Calculated properties

r²SCAN molecular dynamics run on Mo(110), with half a layer of O in threefold hollows (2×1), then modified (added F: 3.6 per nm²), recoil ejection of F from the surface, outermost F atom with 3 F-Mo bonds to the surface, 5.296 eV recoil along the outward surface normal, 1.12 nm² cell, 0 K, single trajectory finished: force on fluorine directed back towards the surface at 7.57 fs = 2.73 eV/Å, force on fluorine directed back towards the surface at 16.35 fs = 2.49 eV/Å, force on fluorine directed back towards the surface at 25.29 fs = 1.87 eV/Å, force on fluorine directed back towards the surface at 38.72 fs = 0.81 eV/Å, force on fluorine directed back towards the surface at 54.82 fs = 0.33 eV/Å